First-principles data

When TiNb₅ (Cmmm) is calculated with LDA, the density of states within about 0.2 eV of the Fermi energy is 1.594 states/eV per atom. We ran vdW-DF3-opt1 on HfV₂SiC₄ (P3m1) (on the lattice of HfCr2SiC4) and found that its density of states within about 0.2 eV of the Fermi energy is 0.588 states/eV per atom.